- TaNbC2 (P-6m2), N substituting for C (next to 3 Nb and 2 Ta), 1 in 16: DFT-HSE06 (remark: doubtful: it includes the strain energy of another functional's geometry) substitution energy E_sub -1.00 eV
- Cr2MnZnF8 (C2/m, #12), (100) surface plane, 3.4 Å thick: r2SCAN+rVV10 (remark: not the ground state) largest atomic spin magnetic moment 4.316 μB